Computed values

ScTiCo₂ intermetallic (space group P4/mmm) by PET-OMat-S (machine-learned potential) -> bulk elastic modulus 130 GPa
HfPd₈Al₂ intermetallic (space group Immm), (001)-oriented surface, 18.2 Å slab by PET-MAD-S 1.6 (machine-learned potential) -> surface energy 1.61 J m-2
ordered MgSe₀.₅Te₀.₅(112̄0) surface (space group R3m), 10.9 Å slab by PBEsol -> surface energy 0.39 J m-2
HfV2B6 (space group P-31m), C substituting for B, 1 in 18 by MACE-MPA-0 (machine-learned potential) -> substitution energy E_sub 1.38 eV
Ge10Si5C (space group P1), neutral Si vacancy (site 1 of 5), 32-atom cell, from the pure elements by HSE06 (remark: doubtful: it includes the strain energy of another functional's geometry) -> ΔEf 2.72 eV
La₃Al₂ intermetallic (space group P4/mbm) by r2SCAN -> mean density of states in a window of roughly ±0.4 eV centred on EF 1.123 states/eV per atom
Mn₃Ni intermetallic (space group P6₃/mmc), (101̄0)-oriented surface, 12.8 Å slab by PBEsol -> E_vac − EF 4.90 eV
Ca₂MnBr₆ (calcium manganese bromide), neutral calcium monovacancy (VCa) in a sheet, relative to the pure elements, supercell of 27 atoms by LDA (remark: doubtful: it includes the strain energy of another functional's geometry) -> ΔEf 6.59 eV
YNi2Cu4 (space group I4/mmm), (101) surface, 3.8 Å film by HSE12s+SOC (remark: doubtful: it includes the strain energy of another functional's geometry) -> surface energy 1.55 J m-2
Rb2CdNiF6 (space group Fm-3m), Fe substituting for Ni, 1 in 4 by r2SCAN+rVV10 (remark: not the ground state) -> net spin magnetisation per cell 10 μB, maximum site-projected spin moment 3.661 μB
BiGeTe₂Y₄ (space group P2/m) by r2SCAN -> average distance from Y to its 6 nearest neighbors 3.083 Å
FrLiZnPo2 (space group I-4m2), (100) surface, 6.8 Å film by SG4 (remark: doubtful: it includes the strain energy of another functional's geometry) -> surface energy 0.30 J m-2
ordered In₀.₅Al₀.₅P₀.₅Sb₀.₅(112̄0) surface (space group P3m1), 4.2 Å slab by PBEsol -> valence band maximum below the vacuum level 5.44 eV
Pt₇Ag₂ intermetallic (space group P3̄1m), (0001)-oriented surface, 6.9 Å slab by r2SCAN (remark: doubtful) -> mean density of states in a window of roughly ±0.2 eV centred on EF 1.330 states/eV per atom
CaSc2SiN4 (space group Cmcm), neutral N vacancy (next to 4 Sc), 48-atom cell, from the pure elements by r2SCAN -> ΔEf 4.37 eV
SrCaAuAl intermetallic (space group Amm2) by PBEsol -> computed band gap Eg 0.00 eV
Nb₆Mo₅Pt intermetallic (space group Immm) by PET-OMat-S (machine-learned potential) -> cell volume per atom 16.9 Å³/atom
Fe4Ir3Ni (space group C2/m), Co substituting for Ir (next to 8 Fe and 4 Ni), 1 in 12 by r2SCAN (remark: not the ground state) -> mean density of states in a window of roughly ±0.4 eV centred on EF 1.042 states/eV per atom, spin polarisation of the electronic states near the Fermi level -10.25 %, net spin magnetisation per cell 52.79 μB, maximum site-projected spin moment 2.903 μB
C₅N₃Zr₈ (space group R3̄m), boron replacing carbon (BC) (site 2 of 3), substitution level 1/10 by r2SCAN -> lattice parameter a 6.614 Å, c-axis lattice parameter 16.20 Å, avg. dopant–NN distance (6 neighbors) 2.359 Å, relative change in volume per atom 0.686 %
Sr₂MgIr₄Ge₃ (strontium magnesium iridium germanide) (space group P4̄m2), neutral hydrogen interstitial defect (Hᵢ), relative to the pure elements, supercell of 30 atoms by optB88-vdW (remark: doubtful: it includes the strain energy of another functional's geometry) -> ΔEf 0.16 eV
Ti₃Fe₂Al intermetallic (space group P4/mmm) by r2SCAN -> mean density of states in a window of roughly ±0.4 eV centred on EF 0.716 states/eV per atom
CsGeBiBr6 (space group P312), S substituting for Br, 1 in 18 by B3PW91 -> computed width of the largest electronic gap close to EF 2.025 eV, computed HOMO-LUMO gap 1.487 eV, net spin magnetisation per cell 1 μB, maximum site-projected spin moment 0.265 μB
La₂Pd₃ZnGe₄ (lanthanum palladium zinc germanide) (space group C222), indium replacing germanium (InGe) (site 2 of 3), substitution level 1/12 by r2SCAN -> lattice parameter a 6.130 Å, unit-cell parameter b 6.142 Å, c-axis lattice parameter 10.48 Å, avg. dopant–NN distance (4 neighbors) 2.653 Å, relative change in volume per atom 1.127 %
Pd4P (space group I41/a) by PBEsol -> elastic stiffness coefficient c33 272.3 GPa, elastic stiffness coefficient c44 51.84 GPa, polycrystalline Poisson's ratio ν (Hill average) 0.387, isotropic aggregate VP 4.838 km s⁻¹, transverse acoustic velocity vT in polycrystalline form 2.078 km s⁻¹, θD from elastic constants 287.0 K [experimental value: Pd4P (amorphous): Poisson's ratio 0.416, longitudinal speed of sound 4.3 km/s (ultrasonic), transverse speed of sound 1.63 km/s (ultrasonic)]